Computed values

| Compound | Space group | System | Method | Remark | Result |
|---|---|---|---|---|---|
| HfZr2Nb2N5 | Cm | -3% uniaxial strain along [010] | GGA-PBEsol | - | unit cell dimension a 10.63 Å; lattice parameter b 3.061 Å; lattice parameter c 7.875 Å; mass density 9.264 g/cc; mean nearest-neighbour distance 2.187 Å; smallest first-neighbour distance of hafnium 2.154 Å |
| LaFe3B4O12 | R32 | +1.5% biaxial strain in the (0001) plane, other dimensions held | rSCAN | not the ground state; doubtful | electron band mass 7.33 mₑ |